r2SCAN with HSE06 band edges run on Li2HfF6 (space group P-31m), O atom occupying a F lattice site (O_F) finished: E(2+/+) - E_VBM = 1.23 eV
HSE06 run on skutterudite IrP3, P vacancy (V_P) finished: E(0/-) - E_VBM = 0.00 eV, E_CBM - E(0/-) = 0.72 eV, E(-/2-) - E_VBM = 0.35 eV, E_CBM - E(-/2-) = 0.38 eV, E(2-/3-) - E_VBM = 0.58 eV, E_CBM - E(2-/3-) = 0.14 eV
r2SCAN with HSE06 band edges run on Ba2InGaO5 (space group Imma), F atom occupying an O lattice site (F_O), 8g site at (0.25, 0.01, 0.25) (remark: further charges may be stable) finished: E(+/0) - E_VBM = 2.89 eV
r2SCAN with HSE06 band edges run on ZnGa3ON3 (space group P1), F atom occupying an O lattice site (F_O), 1a site at (0.48, 0.48, 0.7) finished: E(+/0) - E_VBM = 2.58 eV